DFT results

With PET-OMat-S (machine-learned potential), we obtain for the (10-10) surface of wurtzite GaP in P63mc (10.0 Å film) a surface energy of 0.64 J m⁻². When GaP (F-43m) is measured, the surface energy is 0.94 J/m² ((110) face, fracture energy, fracture experiments). Calculations on CuPt-type GaAs₀.₅Sb₀.₅(112̄0) surface (film thickness 6.4 Å) with r²SCAN (remark: doubtful: it includes the strain energy of another functional's geometry) yield a surface energy of 0.61 J m⁻². Calculations on the (0001) surface of alpha-Ga2O3 in R-3c (9.0 Å film) with PET-OMAD-S (machine-learned potential) yield a surface energy of 1.08 J m⁻². With GGA-PBEsol, we obtain for bcc K(001) surface (film thickness 10.4 Å) a surface energy of 0.13 J m⁻². Experiment gives K (Im-3m) a mean surface energy of 0.12 J/m². Calculations on orthorhombic V₂NbTa₂C₅(010) surface in Immm (film thickness 8.8 Å) with PET-OMat-S (machine-learned potential) yield a surface energy of 1.08 J m⁻². With MACE-MPA-0 (machine-learned potential), we obtain for tetragonal Sc₅N₄P(001) surface in I4/m (film thickness 4.8 Å) a surface energy of 0.78 J m⁻². With GGA-PBEsol, we obtain for anti-K2NiF4-type Ca₄P₂O(100) surface (film thickness 4.5 Å) a surface energy of 0.75 J m⁻². Calculations on orthorhombic ZrSi₂(110) surface in Fddd (film thickness 6.6 Å) with PET-OMAD-S (machine-learned potential) yield a surface energy of 2.04 J m⁻². With MACE-MPA-0 (machine-learned potential), we obtain for monoclinic ordered Ge₀.₅Si₀.₅O₂(001) surface in P2₁ (film thickness 21.1 Å) a surface energy of 1.39 J m⁻². Calculations on rhombohedral SiTiN₂(112̄0) surface in R3̄m (film thickness 4.2 Å) with GGA-PBE yield a surface energy of 2.36 J m⁻². Calculations on rhombohedral ordered Ga₀.₄Al₀.₆As₀.₈Sb₀.₂(112̄0) surface in R3m (film thickness 6.2 Å) with PET-OMat-S (machine-learned potential) yield a surface energy of 0.62 J m⁻². With PET-OMat-S (machine-learned potential), we obtain for cubic CaHfIrZn(110) surface in F4̄3m (film thickness 4.7 Å) a surface energy of 0.53 J m⁻². With PET-MAD-S 1.6 (machine-learned potential), we obtain for hexagonal WSi₂(112̄0) surface in P6₂22 (film thickness 5.3 Å) a surface energy of 2.28 J m⁻². Calculations on Cu(001) surface (film thickness 5.3 Å) with r2SCAN+D3(BJ) (remark: doubtful: it includes the strain energy of another functional's geometry) yield a surface energy of 2.21 J m⁻². In experiments on Cu (Fm-3m), the mean surface energy is 1.72 J/m² (polycrystal). With r²SCAN, we obtain for rhombohedral ZrVC₂(112̄0) surface in R3̄m (film thickness 6.2 Å) a surface energy of 2.80 J m⁻². Calculations on the (010) surface of Ta2O5 in Cmmm (19.5 Å film) with r²SCAN yield a surface energy of 0.80 J m⁻².